Q: What does r2SCAN+rVV10 give for tricarbonyl(cycloheptatriene)molybdenum adsorbed on a full inhibitor layer of acetylacetone (enol) (bound by Hacac → C5H7O2* + ½ H2; 3.4 per nm²) on clean TiN(100) (1.78 nm² cell) (remark: its electronic state is in doubt)?
A: The minimum distance between hydrogen atoms of the molecule and hydrogen atoms of the inhibitors is 2.12 Å, the height of the precursor Mo atom above the topmost heavy atom of the undisturbed layer is 3.6 Å and the net Bader charge of the adsorbed molecule is -0.16 e.

Q: What does transition-state theory on ωB97M-V//r2SCAN+rVV10 give for dicarbonyl(cyclopentadienyl)cobalt adsorbed on a full inhibitor layer of bis(dimethylamino)dimethylsilane (bound by SiMe2(NMe2)2 + H* → SiC4H12N* + C2H7N; 2.1 per nm²), less one molecule per cell, on amorphous SiO2 surface bearing 4.1 OH groups per nm² (1.45 nm² cell) (remark: not checked against measurements; one patch of a glass that a learned potential made; the reference layer relaxed to a lower form; the slab has a lower form; with estimated vibrations)?
A: The Arrhenius E_a for molecular desorption at 250 °C is 0.61 eV, the decadic logarithm of the molecular desorption rate constant in s⁻¹ at 150 °C is 9.9, the decadic logarithm of the molecular desorption rate constant in s⁻¹ at 250 °C is 11.4 and the decadic logarithm of the molecular desorption rate constant in s⁻¹ at 350 °C is 12.3.

Task: estimate the optB88-vdW//r2SCAN+rVV10 result for the reaction [C4H9S]* + TiI4 → I* + [C4H9S]TiI3 at a full inhibitor layer of butanethiol (bound by BuSH → C4H9S* + ½ H2; 6.1 per nm²), less one molecule per cell, on bare (111) face of copper (1.48 nm² cell) (remark: not checked against measurements; the separated products may be too high).
Answer: ΔE_r for non-interacting reactants going to non-interacting products -0.04 eV

Q: What does HSE06-D3(BJ)//r2SCAN+rVV10 give for the reaction OH* + OctPO3H2 → C8H18O3P* + H2O (with further changes of bonds; OctPO3H2 = octylphosphonic acid) on amorphous HfO2 surface bearing 6.7 OH groups per nm² (2.39 nm² cell) (remark: not checked against measurements; one patch of a glass that a learned potential made; the gaseous product is hardly bound there)?
A: The final-state energy with products adsorbed, relative to reactants at infinite separation is -2.47 eV.

Q: What does rev-vdW-DF2//r2SCAN+rVV10 give for the reaction [C4H9S]* + Ru(EtCp)2 → EtCp* + [C4H9S]Ru(EtCp) (Ru(EtCp)2 = bis(ethylcyclopentadienyl)ruthenium) at a full inhibitor layer of butanethiol (bound by BuSH → C4H9S* + ½ H2; 6.1 per nm²) on bare W(110) (1.48 nm² cell) (remark: not checked against measurements; an inhibitor lifts off the surface, over an unknown barrier; from a constrained structure, not a true saddle; its electronic state is in doubt)?
A: The transition-state energy referenced to the reactants at infinite separation is 8.00 eV and the ΔE‡ (from the adsorbed state) is 8.40 eV.